{"compound": "bare RuAl(110)", "system": "N atom (in C4H12N2Si; bonded to 2 C and Si, and to Al of the surface) of reacted SiH2(NMe2)2 (split into C4H12N2Si (on Al and Ru) and 2 × H (on Ru)), coverage 1.00 per nm²", "method": "r2SCAN ΔSCF on r2SCAN+rVV10 geometries", "remark": "its lab check passed, but had no case like this; other products may be lower", "N 1s core-electron binding energy (CEBE) from E_F on a scale anchored to one measured line [eV]": 398.63}
{"compound": "cubic InP", "space_group": "#216", "system": "(001)[100] shear loading, all other σ_ij = 0", "method": "r2SCAN meta-GGA", "d_min(In–P) at peak stress (neighbor pairs of the unstrained lattice) [Å]": 2.53, "longest In-P distance at maximum stress among pairs that are neighbours in the undeformed lattice [Å]": 2.68}
{"compound": "non-crystalline HfO2 carrying 6.7 OH per nm² of surface", "system": "O atom (bonded to H and C, and to Hf of the surface) of intact adsorbed EtOH, surface concentration Γ = 0.84 nm⁻²", "method": "PBEsol ΔSCF on r2SCAN+rVV10 geometries", "remark": "its lab check passed, but had no case like this; one small patch, and a learned potential made the glass", "O 1s XPS peak position on a binding-energy scale zeroed at the adsorbate-free surface's vacuum level and calibrated with one measured line [eV]": 538.00, "ΔE_B(O 1s) relative to the substrate line [eV]": 3.49}
{"compound": "rock salt GaN with Ca on 4.17% of the cation sites and Ta on 2.08% of the cation sites", "system": "stress-free, one quasi-random Ga45Ca2TaN48 cell", "method": "DFT (PBEsol)", "remark": "not checked against measurements", "lattice parameter a [Å]": 4.256}
{"compound": "O3 adsorbed at the bare (110) facet of GaAs", "system": "coverage 0.74 per nm², reacted: split into O2 (on As and Ga) and O (on Ga), 1 O-O bond opened", "method": "rev-vdW-DF2//r2SCAN+rVV10", "remark": "the same calculation in r2SCAN+rVV10 missed its lab check; other products may be lower", "energy change on reactive adsorption of the gas-phase molecule (negative if exothermic) [eV]": -4.62}
{"compound": "Si(111), with one H on each top Si atom, after adsorbing 5.2 HF per nm²", "system": "removal of one surface atom as SiF2(g), 1.15 nm² cell", "method": "rev-vdW-DF2//r2SCAN+rVV10", "remark": "not checked against measurements; a rebuilt layer, which a real surface needn't reach; an upper bound", "energy of removal at the most favourable site found, using surface ligands where any are needed [eV]": 1.21}
{"compound": "oxygen vacancy (V_O) close to the interface between amorphous HfO2 and amorphous InGaZnO4", "system": "6.7 Å into the amorphous InGaZnO4 from interface 2, total charge 0, reaction: the O vacancy + H2 → 2 H on its cations", "method": "r2SCAN meta-GGA", "remark": "one path at one site in one model; may include a change elsewhere in the stack; not checked against measurements", "energy at the top of the minimum-energy path relative to the unreacted neutral site and isolated H2 [eV]": 1.45}
{"compound": "amorphous In-Ga-Zn oxide (In:Ga:Zn = 4:1:1)", "system": "In atom (with a share of the trapped electrons; neighbours O at 2.12, 2.14, 2.23 and 2.33 Å; nearest metal Zn at 2.57 Å; 2.33 Å from the defect) at interstitial H (charge -1; as a hydroxyl; nearest metals In at 2.3 Å, Zn at 2.4 Å, In at 2.6 Å, In at 2.7 Å and In at 3.4 Å)", "method": "r2SCAN ΔSCF", "remark": "not checked against measurements; a learned potential made the glass; it may ionize in a larger cell; metals trap two of the electrons, and in HSE06 such forms are almost never as stable as charge +1; includes a lasting rearrangement of the glass; without the cell's charged background, about 0.2 eV higher per unit of positive charge", "core-electron binding energy shift ΔCEBE of In 3d from the In mean in the defect-free film [eV]": -0.70}